DFT results

We ran HSE06 on Tl3Mn2CrF9 in C2/m and found that its theoretical band gap is 2.53 eV.
When Ag7As in Fm-3m is calculated with r2SCAN, the theoretical band gap is 0.00 eV.
We ran HSE06 on Ba6La2Al4O15 in P2/c and found that its theoretical band gap is 5.68 eV.
We ran r2SCAN+U on FeIn2PuO8 in Cmmm and found that its theoretical band gap is 1.06 eV.
When Y5Se7 in C2/m is calculated with r2SCAN+rVV10, the theoretical band gap is 0.00 eV.
We ran HSE06 on K3USn2Te6 in C2/m (remark: HSE06's gap comes out well under the semilocal one, so its electrons may have settled in another state) and found that its theoretical band gap is 0.00 eV.
When Ge2TeSe in Pmc2_1 is calculated with GW (G0W0@r2SCAN), the theoretical band gap is 0.39 eV.
When C14H13Cl2NO4 in P-1 is calculated with r2SCAN+rVV10, the theoretical band gap is 4.31 eV.
We ran r2SCAN+rVV10 on KInSnCl6 in P312 and found that its theoretical band gap is 2.97 eV.
We ran HSE06 on Cu2CdI2Br2 in P2 and found that its theoretical band gap is 2.35 eV.
We ran HSE06 on NpPu2F8 in C2/m and found that its theoretical band gap is 0.00 eV.
When MgV2O2(PO4)2 in P1 is calculated with HSE06, the theoretical band gap is 2.50 eV.